Calculated properties

beryllium zinc tin arsenide BeZnSn<sub>2</sub>As<sub>4</sub> (space group I-4, No. 82); r²SCAN+rVV10; shear modulus of elasticity: 41 GPa; Young's modulus: 102 GPa
CuTh4Se3 (space group I4/mmm); r²SCAN+rVV10; shear modulus of elasticity: 42 GPa; Young's modulus: 111 GPa
TbCuAl intermetallic (space group P-62m, No. 189); r²SCAN; shear modulus of elasticity: 43 GPa; Young's modulus: 111 GPa
K<sub>3</sub>SiF<sub>7</sub> (space group P4/mbm, No. 127); r²SCAN+rVV10; shear modulus of elasticity: 20 GPa; Young's modulus: 51 GPa
Lu3B5O12 (space group Pmna); r²SCAN; shear modulus of elasticity: 124 GPa; Young's modulus: 310 GPa
V<sub>4</sub>SiN<sub>3</sub> (space group P6<sub>3</sub>/mmc, No. 194); GGA-PBEsol; shear modulus of elasticity: 116 GPa; Young's modulus: 304 GPa
titanium tantalum carbide Ti<sub>2</sub>TaC (space group C2/m, No. 12); r²SCAN; shear modulus of elasticity: 47 GPa; Young's modulus: 129 GPa
chromium titanium oxide CrTiO<sub>4</sub> (space group I4<sub>1</sub>/amd, No. 141); r²SCAN+U; shear modulus of elasticity: 134 GPa; Young's modulus: 345 GPa
scandium bismuth telluride Sc<sub>2</sub>BiTe (space group R-3m, No. 166); r²SCAN+rVV10; shear modulus of elasticity: 39 GPa; Young's modulus: 97 GPa
indium sulfide In<sub>5</sub>S<sub>7</sub> (space group C2/m, No. 12); r²SCAN; shear modulus of elasticity: 23 GPa; Young's modulus: 58 GPa
BaY<sub>2</sub>Si<sub>3</sub>O<sub>10</sub> (space group P2<sub>1</sub>/m, No. 11); r²SCAN; shear modulus of elasticity: 42 GPa; Young's modulus: 109 GPa
Fe<sub>8</sub>Ir intermetallic (space group R-3, No. 148); r²SCAN; shear modulus of elasticity: 64 GPa; Young's modulus: 172 GPa